Al2O3, Hf migration by the interstitial mechanism, corundum, charge +2 by DFT-r2SCAN (remark: this method missed its lab check) -> activation energy for migration along [0 0 1] 2.94 eV
Sc4TeS2 (space group Cmcm), (001) slab, a half layer of ScTe termination above Sc by DFT-r2SCAN -> change in distance of the outermost Sc atoms from the slab midplane on relaxation -0.18 Å, change in distance of the outermost Te atoms from the slab midplane on relaxation -0.15 Å